Within PBEsol at r2SCAN's lattice, carbon replacing silicon complexed with phosphorus replacing silicon (C_Si–P_Si) in beta-Si3N4 (defect charge -3, C1 point symmetry) (remark: the defect has a further local mode, which wasn't calculated; further local modes may be missing) is found to have a minimum P-N bond distance at the defect site of 1.540 Å and an average C–N bond length over 2 bonds to the defect C of 1.502 Å.
Calcium replacing gallium complexed with phosphorus replacing nitrogen (Ca_Ga–P_N) in GaN (defect charge +1, C1 point symmetry) was studied in PBEsol at r2SCAN's lattice, where its P-N bond distance at the defect site equals 1.820 Å.